Calculated properties

1. Al8Mo3 (space group C2/m), Al on Mo's site paired with one Mo vacancy, cell with β = 101°: r²SCAN (remark: not checked against measurements; a lower path may exist; uses lower magnetic states in which it wasn't relaxed) activation volume for migration along the a axis 6.9 Å^3, magnitude of the imaginary frequency at the saddle point for migration along a 4.8 THz
2. a-In–Ga–Zn–O with cation ratio In:Ga:Zn = 1:1:4, O atom (bonded to 1 Ga and 2 Zn; 2.96 Å from the defect) at an O vacancy holding one H (charge -1; as H on metal; the missing O was bonded to 1 Ga and 2 Zn; nearest metals Zn at 1.6 Å, Zn at 1.7 Å, Zn at 2.1 Å, Zn at 2.2 Å and Zn at 3.3 Å): HSE06 on r2SCAN geometries (remark: such values missed their lab check; a learned potential made the glass; it may ionize in a larger cell; metals trap two of the electrons, and in HSE06 such forms are almost never as stable as charge +1; includes a lasting rearrangement of the glass) oxygen-17 quadrupolar coupling C_Q 4.70 MHz
3. cleavage of the SeH–vinyl bond upon electron attachment to the isolated molecule to give SeH and the C2H3⁻ anion: r2SCAN-D4//ωB97X-D3(BJ) (remark: not checked against measurements) thermodynamic energy threshold E_thr at 0 K 2.51 eV
4. tetragonal GeSi3 (space group #115), aluminum-on-germanium substitution (Al_Ge), chemically ordered alloy, growth conditions giving the lowest formation energy, Δμ(Al) = 0 eV, Δμ(Ge) = 0 eV with respect to elemental Al and Ge: r2SCAN with HSE06 band edges (remark: not checked against measurements) E_f(q = -1, E_F = E_VBM) 1.20 eV, energy of defect formation with the Fermi level at the gap centre 0.73 eV
5. O vacancy occupied by a single H atom in amorphous In-Ga-Zn-O (In:Ga:Zn = 1:1:2), 0 charge state, H coordinated to two Zn (1.69, 1.74 Å) and one In (2.42 Å), nearest O 2.71 Å from H: r²SCAN (remark: a learned potential made the glass) net Bader charge of H -0.43 e
6. AlN (space group #186), ordered alloy with B substituting for 1 of 8 Al atoms, wurtzite phase, neutral Al7BN8 cell with P3m1 symmetry, sheared on the (10-10) plane in the [-12-10] direction, all other stresses relaxed to zero: r²SCAN separation of the boron–nitrogen neighbours most extended by the load when sheared to 12.1% strain 1.840 angstrom, separation of the boron–nitrogen neighbours most extended by the load when sheared to 12.6% strain 1.919 angstrom
7. O vacancy in a stack of monoclinic ZrO2(010) sandwiched between TiN(001) electrodes, at interface 1, 2.0 Å away from the last atomic plane of the electrode, bonded to 1×Ti and 2×Zr, 9.2×10¹³ cm⁻²: LAK (remark: one site in one model; not checked against measurements) formation energy at the metal gate Fermi level, chemical potential from O2 molecules 5.99 eV, ΔE(O at this site + existing V_N in electrode → O on the N site), negative if downhill 1.52 eV, O transfer energy from this site to the nearer interface (negative = favourable) 0.42 eV
8. gas-phase dissociation Ni(CO)3(thf) → Ni(CO)3 + THF, thf: tetrahydrofuran: r2SCAN-D4//ωB97X-D3(BJ) (remark: not checked against measurements) bond dissociation energy (BDE) at 0 K 0.58 eV